crystal	space group	system	method	remark	specific surface energy [J/m²]
BaCa<sub>2</sub>Mg(110) slab	P4mm, No. 99	5.8 Å film	r2SCAN+SOC	doubtful: it includes the strain energy of another functional's geometry	0.44
CuRh<sub>5</sub>(110) slab	P4/mmm, No. 123	5.7 Å film	DFT-HSE06	doubtful: it includes the strain energy of another functional's geometry	2.48
Ni<sub>2</sub>Sn<sub>3</sub>(10-11) slab	R-3c, No. 167	10.5 Å film	HSEsol	doubtful: it includes the strain energy of another functional's geometry	1.17
Fe<sub>5</sub>Ir<sub>4</sub>(110) slab	I4/mmm, No. 139	11.0 Å film	MACE-MPA-0 (machine-learned potential)	-	2.42
MgTi2C	R3m	(11-20) surface, 7.7 Å film	DFT-r2SCAN	-	2.16
PdPtSb<sub>2</sub>(10-10) slab	P-3m1, No. 164	14.3 Å film	r2SCAN+SOC	doubtful: it includes the strain energy of another functional's geometry	0.67
tin selenide (SnSe)	I4/m, No. 87	(110) surface, 12.1 Å film	DFT (LDA)	doubtful: it includes the strain energy of another functional's geometry	0.18
Al<sub>6</sub>CuLa<sub>2</sub>Si<sub>4</sub>(10-11) slab	R-3m, No. 166	7.2 Å film	DFT-HSE06	doubtful: it includes the strain energy of another functional's geometry	1.17
CuPt<sub>2</sub>(100) slab	Cmcm, No. 63	7.5 Å film	DFT-r2SCAN	-	1.99
Mg4Pt2InAl	P-6m2	(11-20) surface, 11.2 Å film	SevenNet-0 (machine-learned potential)	-	0.78
LiNbOsSn(110) slab	F-43m, No. 216	8.9 Å film	rev-vdW-DF2	doubtful: it includes the strain energy of another functional's geometry	2.02
Co<sub>3</sub>Ge<sub>3</sub>PdSi(010) slab	Cm, No. 8	5.4 Å film	DFT-r2SCAN	doubtful: the cell's symmetry or starting geometry may have kept it from a lower structure	1.48
NpN	Fm-3m	(001) surface, 9.6 Å film	PET-OMat-S (machine-learned potential)	-	1.12
RuCo2Ni	P-6m2	(11-20) surface, 7.7 Å film	DFT-HSE06	doubtful: it includes the strain energy of another functional's geometry	1.73
AuBi<sub>2</sub>Pd<sub>3</sub>Sb<sub>6</sub>(0001) slab	R-3, No. 148	11.1 Å film	DFT-PBEsol	-	0.88
GePb<sub>4</sub>Te<sub>5</sub>(100) slab	I4, No. 79	15.0 Å film	DFT-HSE06	-	0.19